{"compound": "Rb2PdH6", "space_group": "Fm-3m", "system": "at 3 GPa", "method": "PBEsol+D3(BJ)", "static dielectric constant κ": 5}
{"compound": "Mg2ZnO3", "space_group": "Cc", "system": "+1.2% biaxial strain in the (001) plane", "method": "GGA-PBEsol", "static dielectric constant κ": 7}
{"compound": "NaLi3Br4", "space_group": "Pm-3m", "method": "DFT-LDA", "static dielectric constant κ": 14}
{"compound": "LiLuC2O6", "space_group": "R-3", "system": "uniaxial strain ∥ [0001]: +1.6%", "method": "r²SCAN+D4", "static dielectric constant κ": 11}